First-principles data

Li$_3$As (P6$_3$/mmc, #194), element: Li / r2SCAN, harmonic / 1D u$_{rms}$(Li) at 298 K (r2SCAN) 0.148 Å